Computed values

Calculations on TaMnCo2 (P4/mmm) (uud state) with PBEsol yield a net magnetic moment of 0.2 μB per atom.